Computed values

1. B-Nb₂O₅ in No. 15, Cu-on-Nb substitution: DFT-r2SCAN nearest-neighbor Cu-O distance (charge state +1) 1.79 angstrom, displacement of Cu from the lattice site in charge state +1 0.45 angstrom, nearest-neighbor Cu-O distance (charge state -3) 1.90 angstrom, displacement of Cu from the lattice site in charge state -3 0.16 angstrom, nearest-neighbor Cu-O distance (charge state -4) 1.99 angstrom, displacement of Cu from the lattice site in charge state -4 0.09 angstrom